First-principles data

With r2SCAN+rVV10, averaged at 300 K, we obtain for Ca2SBr2 (space group P-3m1) a ⟨mh*⟩ of 1.22 m0. With r2SCAN+rVV10, averaged at 300 K, we obtain for Ca2Mn4As3P (space group C2/m) a ⟨mh*⟩ of 0.47 m0. Calculations on CaSnI₄ (space group P2₁/m) with r2SCAN+rVV10, averaged at 300 K yield a ⟨mh*⟩ of 3.91 m0. With a calculation of effective masses (r2SCAN on HSE06+D3's structure, without spin-orbit coupling), we obtain for InTeCl (space group P3m1) a ⟨mh*⟩ of 0.85 m0, an electron DOS mass of 0.23 m0, a m*e along the lightest axis of 0.17 m0, an electron effective mass in the heaviest direction of 0.49 m0, an interband spacing to the next-higher band at the electron band edge of 2.63 eV and a hole density-of-states effective mass of 1.61 m0. With r2SCAN, averaged at 300 K, we obtain for AlPS₄ (space group P4̄2c) a ⟨mh*⟩ of 1.97 m0. With r2SCAN+rVV10, averaged at 300 K, we obtain for tetragonal BiOI a ⟨mh*⟩ of 0.75 m0. Calculations on MgGeN₂ (space group I4̄2d) with a calculation of effective masses (r2SCAN on HSE06's structure, without spin-orbit coupling) yield a ⟨mh*⟩ of 1.16 m0, an electron DOS mass of 0.25 m0, a m*e along the lightest axis of 0.24 m0, an electron effective mass in the heaviest direction of 0.27 m0, an interband spacing to the next-higher band at the electron band edge of 0.71 eV and a hole density-of-states effective mass of 1.32 m0. With r2SCAN, averaged at 300 K, we obtain for NaTaO2 (space group P63/mmc) a ⟨mh*⟩ of 0.71 m0. Calculations on SnSe (space group Ama2) with r2SCAN, averaged at 300 K yield a ⟨mh*⟩ of 0.30 m0. When SnSe (orthorhombic, distorted NaCl, Pnma) is measured, the hole mass is 0.15 m_e. Calculations on Mg₃ScO₃N (space group P4/nmm) with a calculation of effective masses (r2SCAN on HSE06's structure, without spin-orbit coupling) yield a ⟨mh*⟩ of 0.44 m0, an electron DOS mass of 0.56 m0, a m*e along the lightest axis of 0.17 m0, an interband spacing to the next-higher band at the electron band edge of 1.13 eV, a hole density-of-states effective mass of 1.28 m0 and a minimum eigenvalue of the hole effective-mass tensor of 0.29 m0. Calculations on CuZnGeSi₂As₅ (space group P1) with a calculation of effective masses (r2SCAN on HSE06's structure, without spin-orbit coupling) yield a ⟨mh*⟩ of 0.26 m0, an electron DOS mass of 0.69 m0, a m*e along the lightest axis of 0.14 m0, an electron effective mass in the heaviest direction of 0.37 m0, an interband spacing to the next-higher band at the electron band edge of 1.08 eV and a hole density-of-states effective mass of 0.43 m0. With a calculation of effective masses (r2SCAN on HSE06+D3's structure, without spin-orbit coupling), we obtain for CuI (space group P4/nmm) a ⟨mh*⟩ of 0.71 m0, an electron DOS mass of 0.23 m0, a m*e along the lightest axis of 0.22 m0, an electron effective mass in the heaviest direction of 0.27 m0, an interband spacing to the next-higher band at the electron band edge of 1.07 eV and a hole density-of-states effective mass of 1.52 m0. Experimentally, CuI (F-43m) has a hole mass of 1.4 m_e (from emission band temperature shift, exciton-electron collision emission) and an electron mass of 0.3 m_e (from emission band temperature shift, exciton-electron collision emission).